r2SCAN on HSE06 geometries predicts that the Si-W pair (SiHf–WHf) in monoclinic hafnia (P2$_{1}$/c, #14) (charge -2, spin 1, about C1 symmetry, nucleus: O with 3 Hf at 2.07 to 2.12 Å, 3.84 Å from the atom with the most spin) (remark: may be spin-contaminated; in a test radical the isotropic part was over 25% off the all-electron value) has an isotropic hyperfine interaction with the oxygen-17 nucleus of 24.5 MHz and an A$_{dip}$(¹⁷O) (A∥ = A$_{iso}$ + 2A_dip) of 2.49 MHz.